Sc<sub>2</sub>SbBr<sub>2</sub> (space group #164), wavelength: 555, thickness: 200
functional: PBEsol, for the best-conducting or the mean polarisation
photon energy at which the interband ε<sub>2</sub> reaches 1 for the best-conducting or the mean polarization: 0.72 eV

Sc2NF2 (space group P-3m1)
functional: r2SCAN, for the best-conducting or the mean polarisation
photon energy at which the interband ε<sub>2</sub> reaches 1 for the best-conducting or the mean polarization: 2.28 eV
first plasmon energy E<sub>p</sub> (best-conducting or mean polarisation): 2.16 eV

m-TaS<sub>3</sub>
functional: r2SCAN, for the best-conducting or the mean polarisation
photon energy at which the interband ε<sub>2</sub> reaches 1 for the best-conducting or the mean polarization: 0.96 eV
first plasmon energy E<sub>p</sub> (best-conducting or mean polarisation): 0.95 eV

Sr<sub>21</sub>La<sub>6</sub>O<sub>26</sub> (space group #1)
functional: r2SCAN, for the best-conducting or the mean polarisation
photon energy at which the interband ε<sub>2</sub> reaches 1 for the best-conducting or the mean polarization: 0.36 eV

BaGaN (space group #129)
functional: r2SCAN, for the best-conducting or the mean polarisation
photon energy at which the interband ε<sub>2</sub> reaches 1 for the best-conducting or the mean polarization: 0.76 eV
first plasmon energy E<sub>p</sub> (best-conducting or mean polarisation): 0.63 eV

CaGeSi<sub>4</sub> (space group #164)
functional: r2SCAN, for the best-conducting or the mean polarisation
photon energy at which the interband ε<sub>2</sub> reaches 1 for the best-conducting or the mean polarization: 1.24 eV

CaYC<sub>4</sub> (space group #141)
functional: r2SCAN, for the best-conducting or the mean polarisation
photon energy at which the interband ε<sub>2</sub> reaches 1 for the best-conducting or the mean polarization: 0.57 eV
first plasmon energy E<sub>p</sub> (best-conducting or mean polarisation): 2.25 eV

Sr3La2O5 (space group I4/mmm)
functional: r2SCAN, for the best-conducting or the mean polarisation
photon energy at which the interband ε<sub>2</sub> reaches 1 for the best-conducting or the mean polarization: 0.69 eV

Nd<sub>3</sub>ON<sub>2</sub> (space group #164)
functional: r2SCAN, for the best-conducting or the mean polarisation
photon energy at which the interband ε<sub>2</sub> reaches 1 for the best-conducting or the mean polarization: 0.43 eV
first plasmon energy E<sub>p</sub> (best-conducting or mean polarisation): 1.98 eV

BaAg<sub>6</sub>Mg<sub>2</sub>Ge<sub>4</sub>O<sub>12</sub> (space group #12)
functional: r2SCAN, for the best-conducting or the mean polarisation
photon energy at which the interband ε<sub>2</sub> reaches 1 for the best-conducting or the mean polarization: 3.62 eV
first plasmon energy E<sub>p</sub> (best-conducting or mean polarisation): 2.06 eV

Na<sub>2</sub>Ga<sub>11</sub>O<sub>17</sub> (space group #166)
functional: r2SCAN, for the best-conducting or the mean polarisation
photon energy at which the interband ε<sub>2</sub> reaches 1 for the best-conducting or the mean polarization: 5.60 eV
first plasmon energy E<sub>p</sub> (best-conducting or mean polarisation): 1.38 eV

KLiZnSbP (space group P4/nmm)
functional: r2SCAN, for the best-conducting or the mean polarisation
photon energy at which the interband ε<sub>2</sub> reaches 1 for the best-conducting or the mean polarization: 0.68 eV